{"formula": "hydrophilite (CaCl2)", "case": "(100) biaxial strain, ε = -1%", "xc": "DFT (PBEsol)", "longest distance from Cl to its first shell of neighbours [Å]": 2.719, "strain normal to the (100) plane [%]": 2.637}
{"formula": "ordered Sn0.25Si0.75O2", "sg": "Cmmm", "case": "with the lattice vectors of SnGe3O8", "xc": "GLLB-SC", "hole mass (harmonic mean over directions) [m_e]": 2.679}
{"formula": "Sc2TaVAl2As2", "sg": "Pm", "case": "at 1.5 GPa", "xc": "DFT (PBEsol)", "density of states within about 0.2 eV of the Fermi level [states/eV per atom]": 0.355}
{"formula": "In3GaTeSe3", "sg": "P3m1", "case": "(0001) biaxial strain, ε = -1.2%", "xc": "DFT-LDA", "theoretical smallest direct gap [eV]": 0.283}